| Formula | Method | Remark | n-type Schottky barrier [eV] | p-type Schottky barrier [eV] |
|---|---|---|---|---|
| R-3m Y2C(0001) on P-4m2 InGaSb2(112) [zincblende (110)] | r2SCAN+rVV10 with HSE06 band edges | this method failed a lab check: a barrier's change between two metals on one substrate | -0.0433 | 0.156 |
| monolayer PdS2 on VTe2 | r2SCAN+rVV10 with HSE06 band edges | this method failed a lab check: a barrier's change between two contacts, against spectra | 0.890 | 1.35 |
| film of Pm-3m TbHg(110) on P-3m1 Mg<sub>3</sub>Nb<sub>6</sub>O<sub>11</sub>(11-20) | r2SCAN+rVV10 with HSE06 band edges | this method failed a lab check: a barrier's change between two metals on one substrate; 4f levels left out | 0.614 | 0.568 |
| film of P4/mmm MnAl(001) on P-3m1 Nd<sub>2</sub>O<sub>2</sub>Se(01-11) | r2SCAN+rVV10 with HSE06 band edges | this method failed a lab check: a barrier's change between two metals on one substrate; 4f levels left out | 0.587 | 2.40 |
| film of P-6m2 WC(10-10) on P2<sub>1</sub>2<sub>1</sub>2<sub>1</sub> As<sub>2</sub>O<sub>5</sub>(100) | r2SCAN+rVV10 with HSE06 band edges | this method failed a lab check: a barrier's change between two metals on one substrate | 0.167 | 3.62 |
| film of Fm-3m Ag(100) on P-3m1 Mg<sub>3</sub>Sb<sub>2</sub>(10-11) | r2SCAN+rVV10 with HSE06 band edges | this method failed a lab check: a barrier's change between two metals on one substrate | 0.0933 | 0.424 |
| Gd contact on GaSb(110) | r2SCAN with HSE06 band edges | this method failed a lab check: a barrier's change between two contacts on one III–V crystal; this method failed a lab check: a barrier's change between two nitrides or other such compounds on Si or Ge; 4f levels left out | 0.392 | 0.145 |
| Fm-3m Cu(111) on P21/c LaVO4(011) | r2SCAN+rVV10 with HSE06 band edges | this method failed a lab check: a barrier's change between two metals on one substrate | 0.967 | 4.15 |